First-principles data

Formula & Space group & Functional & Largest shear thickness coupling k2 [%] & Largest clamped film e31f [C/m²] & Largest harvesting figure [GPa] \\
\hline
Ba$_3$Tm$_4$O$_9$ & R32 & DFT (r2SCAN) & 0.1 & 0.24 & 0.32 \\
Sr$_5$Zr$_3$F$_{22}$ & P2$_1$2$_1$2 & DFT (r2SCAN) & 0.1 & 0.10 & 0.11 \\